{"compound": "sigma-5 (210)[001] symmetric tilt grain boundary in fcc Rh with Sn impurity", "system": "0.81 nm² per solute atom", "method": "RPBE", "remark": "the same calculation in r2SCAN missed its lab check", "segregation energy at the most stable site, relative to a substitutional site in bulk Rh (negative = favorable segregation) [eV]": -0.59}